Simulation summary

trifluoroacetylacetone (enol) adsorbed on bare monoclinic HfO2(-111), associative (non-dissociative) adsorption at 0.76 nm⁻²
functional: ωB97M-V//r²SCAN+rVV10
remark: not checked against measurements; at best metastable, as a reacted form is lower in r2SCAN+rVV10
adsorption energy E_ads (negative = exothermic): -2.51 eV

H2O2 adsorbed on GaN(0001), with NH2 on three in four of the top Ga atoms and NH3 on the rest, coverage 0.95 per nm², intact
functional: RPBE-D3//r²SCAN+rVV10
remark: not checked against measurements; the slab has an unscreened polarization field
adsorption energy E_ads (negative = exothermic): -0.42 eV

SiCl₄ on Ni/Si-terminated NiSi(111) with 1.3 iPr-amd nm⁻² preadsorbed, 1.54 nm² cell, iPr-amd: N,N'-diisopropylacetamidinate
functional: rev-vdW-DF2
remark: this method missed its lab check on clean surfaces
E_ads (negative if bound): -0.47 eV

NH2 adsorbed on bare α-Al2O3(1-102), coverage 0.82 per nm², intact
functional: HSE06-D3//r²SCAN+rVV10
remark: not checked against measurements
adsorption energy E_ads (negative = exothermic): -1.48 eV

NMe3 adsorbed on Si(111), with one H on each top Si atom, associative (non-dissociative) adsorption at 0.87 nm⁻²
functional: ωB97M-V//r²SCAN+rVV10
remark: not checked against measurements
adsorption energy E_ads (negative = exothermic): -0.38 eV

N₂ on Ru(0001) precovered with C8H12 (1,5-cyclooctadiene) at 1.3 per nm², 1.59 nm² cell, cod: 1,5-cyclooctadiene
functional: rev-vdW-DF2
remark: this method missed its lab check on clean surfaces
E_ads (negative if bound): -0.77 eV

Zn(C₂H₅)₂ adsorbed on the Mo(110) surface with 2.3 preadsorbed Cp ligands per nm², lateral cell area: 1.75 nm²
functional: optB88-vdW//rev-vdW-DF2
remark: the same calculation in rev-vdW-DF2 missed its lab check on clean surfaces
E_ads (negative if bound): -1.60 eV

atomically adsorbed iodine on Cl-covered CoSi₂(111) (Si-terminated, initial Cl coverage 9.0 per nm²), lateral cell area: 1.12 nm²
functional: r²SCAN+rVV10//rev-vdW-DF2
remark: the same calculation in rev-vdW-DF2 missed its lab check on clean surfaces; the surface itself rearranges; the layer rearranges into a higher form than its reference, and a lower one may exist; may include a further rebuilding of the surface
E_ads (negative if bound): -0.81 eV
adsorption energy relative to that on the clean surface (positive = destabilized): 1.83 eV

Rh(C₂H₄)₂(acac) adsorbate on Rh(100), acac: acetylacetonate
functional: r²SCAN+rVV10//rev-vdW-DF2
remark: the same calculation in rev-vdW-DF2 missed its lab check
E_ads (negative if bound): -3.74 eV
formation energy (reference phases: Rh(s), CH₄(g), H₂O(g), H₂(g)): 7.40 eV

acetylacetone (enol) adsorbed on bare Ge(111), with adatoms and rest atoms (2×2), associative (non-dissociative) adsorption at 0.60 nm⁻²
functional: HSE06-D3//r²SCAN+rVV10
remark: the same calculation in r2SCAN+rVV10 missed its lab check
adsorption energy E_ads (negative = exothermic): -0.79 eV

HCOOH on unpassivated, bare Ti(0001), associative (non-dissociative) adsorption at 0.84 nm⁻²
functional: vdW-DF2
remark: the same calculation in r2SCAN+rVV10 missed its lab check; at best metastable, as a reacted form is lower in r2SCAN+rVV10
adsorption energy E_ads (negative = exothermic): -2.56 eV

acetic acid adsorbed on α-quartz SiO2(10-10) with 7.6 vicinal silanols per nm², coverage 0.76 per nm², intact
functional: rev-vdW-DF2//r²SCAN+rVV10
remark: the same calculation in r2SCAN+rVV10 missed its lab check
adsorption energy E_ads (negative = exothermic): -0.72 eV

HNEt2 adsorbed on Ir(111), with a quarter layer of O in fcc hollows (2×2), associative (non-dissociative) adsorption at 0.98 nm⁻²
functional: r²SCAN+rVV10 in VASP
remark: not checked against measurements
adsorption energy E_ads (negative = exothermic): -1.81 eV

AlCl₃ on the Al/Cu-terminated (101) facet of the θ phase of CuAl₂
functional: RPBE//rev-vdW-DF2
remark: the same calculation in rev-vdW-DF2 missed its lab check
E_ads (negative if bound): -0.78 eV
formation energy, ΔE_form, using solid Al, HCl gas and H₂ gas as references: -3.67 eV

WF₆ adsorbed on zinc-blende ZnS(110) with a H₂S layer of one per top Zn, 1/3 split into SH and H, associative (non-dissociative) adsorption at 0.82 nm⁻²
functional: RPBE-D3//r²SCAN+rVV10
remark: not checked against measurements
adsorption energy E_ads (negative = exothermic): -0.33 eV

SiHCl3 adsorbed on Si-terminated IrSi(011) (axes b < a < c) precovered with 3.8 PF3 per nm², lateral cell area: 1.57 nm²
functional: r²SCAN+rVV10//rev-vdW-DF2
remark: the same calculation in rev-vdW-DF2 missed its lab check on clean surfaces
E_ads (negative if bound): -0.40 eV
adsorption energy relative to that on the clean surface (positive = destabilized): 0.15 eV

iPrOH adsorbed on hydroxylated bixbyite In2O3(111), with 3.4 bridging OH per nm², associative (non-dissociative) adsorption at 0.56 nm⁻²
functional: RPBE-D3//r²SCAN+rVV10
remark: not checked against measurements
adsorption energy E_ads (negative = exothermic): -1.00 eV

SiH₂Cl₂ adsorbate on β-phase Si₃N₄(0001) with 6.0 Si-H and 6.0 NH nm⁻², associative (non-dissociative) adsorption at 0.67 nm⁻²
functional: RPBE-D3//r²SCAN+rVV10
remark: not checked against measurements
adsorption energy E_ads (negative = exothermic): -0.42 eV

Ru(acac)2(CO)2 adsorbed on Al-terminated RuAl(100) precovered with 14.9 Al per nm², 1.61 nm² cell, acac: acetylacetonate
functional: r²SCAN+rVV10//rev-vdW-DF2
remark: the same calculation in rev-vdW-DF2 missed its lab check on clean surfaces; the program warned about an electronic state; an adsorbed state may be short-lived; the layer is metastable
E_ads (negative if bound): -1.66 eV

HI_ad on the NiAl(110) facet terminated by both Al and Ni and already bearing I adatoms at an areal density of 7.5 nm⁻², lateral cell area: 0.94 nm²
functional: rev-vdW-DF2
remark: this method missed its lab check on clean surfaces
E_ads (negative if bound): -0.31 eV